Calculated properties

compound; symmetry; functional; remark; result
TlNd2; P63/mmc, hexagonal; DFT (r2SCAN); -; "total mag. moment w/o 4f contribution 1.04 μB per formula unit; magnetization μ₀M without 4f moments 0.13 T; percentage spin polarisation at E_F without 4f moments 62"
TbCdCr2O8; I-4m2; r²SCAN+U; 4f levels left out; "total mag. moment w/o 4f contribution 1 μB per formula unit; magnetization μ₀M without 4f moments 0.073 T; percentage spin polarisation at E_F without 4f moments 100"
SnCoDy; Pnma, orthorhombic; DFT (r2SCAN); -; total mag. moment w/o 4f contribution 0.00 μB per formula unit
Sr2PrCu2GaO7; Ima2; r²SCAN+U; -; total mag. moment w/o 4f contribution 0.00 μB per formula unit
Sr2Pb2SmCu3O8; P4/mmm; r²SCAN+U; -; total mag. moment w/o 4f contribution 0.00 μB per formula unit
Co30Tm6P19; P-6, hexagonal; DFT (r2SCAN); -; "total mag. moment w/o 4f contribution 8.81 μB per formula unit; magnetization μ₀M without 4f moments 0.16 T; percentage spin polarisation at E_F without 4f moments 25"
Fe2NdSi2; I4/mmm, tetragonal; DFT (r2SCAN); -; "total mag. moment w/o 4f contribution 5.09 μB per formula unit; magnetization μ₀M without 4f moments 0.72 T; percentage spin polarisation at E_F without 4f moments 13"
PuSmRb2Te4; P2/m, monoclinic; r²SCAN+rVV10; -; total mag. moment w/o 4f contribution 0.00 μB per formula unit